First-principles data

r2SCAN+rVV10 with HSE06 band edges run on monoclinic As2Se3 (P21/c), carbon at the arsenic position, Wyckoff position 4e, coordinated by 3 Se at 2.42 Å on average (remark: this method missed its lab check) finished: charge-state transition level (+/0) referenced to the VBM = 0.56 eV, charge-state transition level (+/0) under the CBM = 1.43 eV, charge-state transition level (0/-) referenced to the VBM = 1.41 eV, charge-state transition level (0/-) under the CBM = 0.59 eV
G0W0 from r2SCAN + r2SCAN relaxation energies run on zinc-blende GaAs (F-43m), Ir on Ga's site (remark: spin-orbit coupling matters here, and is left out; less sure for a partly filled d or f shell; a charge may not be stable; not converged with the cell's size; not checked against measurements) finished: charge-state transition level (2+/+) referenced to the VBM = 0.14 eV
DD-r2SCAN run on beta-Ga2O3, gallium vacancy defect complexed with a hydrogen interstitial, most stable geometry for each charge state (remark: not checked against measurements) finished: charge-state transition level (-/2-) referenced to the VBM = 3.02 eV, shift per unit pressure of the (-1/-2) defect level measured from the valence band edge, ET − EV = 15 meV/GPa, pressure coefficient of the (-1/-2) transition level relative to the conduction band, as depth below the CBM = 30 meV/GPa
r²SCAN run on β-Si3N4 (P63/m), gold at the silicon position, net magnetization 1 μB (q = -2), 0 μB (q = -3) (remark: this method missed its lab check) finished: charge-state transition level (2-/3-) referenced to the VBM = 2.74 eV, charge-state transition level (2-/3-) under the CBM = 2.25 eV
DD-RSH-CAM run on rhombohedral LaAlO3 (R-3c), Sb on La's site (remark: r2SCAN misplaces the host's 4f levels; the host's gap may be too wide) finished: charge-state transition level (2+/0) referenced to the VBM = 2.20 eV, charge-state transition level (2+/0) under the CBM = 4.19 eV
G0W0 from r2SCAN + r2SCAN relaxation energies run on ferroelectric orthorhombic ZrO2, molybdenum at the zirconium position (remark: less sure for a partly filled d or f shell; the host's gap may be too narrow; not converged with the cell's size; not checked against measurements) finished: charge-state transition level (2+/+) referenced to the VBM = 2.33 eV
r2SCAN+rVV10 run on Hf adatom on a freestanding 1T-phase HfSe2 monolayer (remark: such values missed their lab check) finished: charge-state transition level (2+/+) referenced to the VBM = 0.30 eV, charge-state transition level (2+/+) under the CBM = 0.65 eV, (+2/+1) transition level referenced to vacuum = -5.60 eV, charge-state transition level (+/0) referenced to the VBM = 0.49 eV, charge-state transition level (+/0) under the CBM = 0.46 eV, (+1/0) transition level referenced to vacuum = -5.41 eV
HSE run on Li adatom on a freestanding 1T-phase PtSe2 monolayer (remark: such values missed their lab check) finished: charge-state transition level (+/0) referenced to the VBM = 1.35 eV, charge-state transition level (+/0) under the CBM = 0.63 eV, (+1/0) transition level referenced to vacuum = -4.78 eV, charge-state transition level (0/-) referenced to the VBM = 1.85 eV, charge-state transition level (0/-) under the CBM = 0.13 eV, (0/-1) transition level referenced to vacuum = -4.29 eV
r²SCAN run on C (Fd-3m), substitutional fluorine, most stable geometry for each charge state finished: charge-state transition level (0/-) referenced to the VBM = 2.97 eV, shift per unit pressure of the (0/-1) defect level measured from the valence band edge, ET − EV = 2 meV/GPa, pressure coefficient of the (0/-1) transition level relative to the conduction band, as depth below the CBM = 3 meV/GPa
r2SCAN+rVV10+SOC run on W_Se in free-standing monolayer 2H-WSe2 under 2% biaxial tensile strain (remark: such values missed their lab check) finished: charge-state transition level (2+/+) referenced to the VBM = -0.76 eV, charge-state transition level (2+/+) under the CBM = 1.93 eV, (+2/+1) transition level referenced to vacuum = -5.93 eV, charge-state transition level (+/0) referenced to the VBM = 0.14 eV, charge-state transition level (+/0) under the CBM = 1.02 eV, (+1/0) transition level referenced to vacuum = -5.02 eV
rev-vdW-DF2 run on a vacancy of In in free-standing monolayer InSe (remark: a lower state was found; such values missed their lab check) finished: charge-state transition level (2+/+) referenced to the VBM = -0.74 eV, charge-state transition level (2+/+) under the CBM = 2.20 eV, (+2/+1) transition level referenced to vacuum = -6.90 eV
r²SCAN run on Si, substitutional boron complexed with substitutional tellurium, most stable geometry for each charge state finished: charge-state transition level (+/0) referenced to the VBM = 0.70 eV, shift per unit pressure of the (+1/0) defect level measured from the valence band edge, ET − EV = -8 meV/GPa, pressure coefficient of the (+1/0) transition level relative to the conduction band, as depth below the CBM = -10 meV/GPa